Simulation summary

1. bare Ir(111) surface, gain peak (mostly the rock of CH3 bonded to N; the lower in wavenumber of 2 such) in the infrared difference spectrum (after less before, reacting groups only, field normal to the surface, 20 cm-1 line width) of the step Ti(NMe2)4 → Ti(NMe2)3* + NMe2*, 1.0 nm² surface cell: r2SCAN+rVV10 (remark: such values missed their lab check in r2SCAN+rVV10; the product may have lower forms) wave number (harmonic) 1068 cm⁻¹
2. Ru(0001), with a quarter layer of O in hcp hollows (2×2), band of the in-plane vibration of H bonded to three Ru (the lower in wavenumber of 2 such; 2 modes per cell) at the reacting site after the step H2 → H* + H* (H2 dissociates at a bond to H), 1.0 nm² cell: rev-vdW-DF2 (remark: such values missed their lab check in r2SCAN+rVV10; the product may have lower forms) intensity-weighted centroid of the harmonic frequencies 703 cm⁻¹